Computed values

## BaB5O7F3 in Cmc21, orthorhombic
r²SCAN results
electron polaron coupling constant α: 2.79
binding energy of the electron polaron: 204 meV
electron-polaron mass m_pol: 1.1 mₑ
Fröhlich coupling constant α for holes: 9.08
average ħω_LO: 70 meV

## cubic perovskite BaZrS3
r2SCAN+rVV10 and r2SCAN results
electron polaron coupling constant α: 1.25
binding energy of the electron polaron: 45 meV
electron-polaron mass m_pol: 0.38 mₑ
Fröhlich coupling constant α for holes: 2.00
hole polaron binding energy: 74 meV
polaron effective mass m_p* (holes): 1.4 mₑ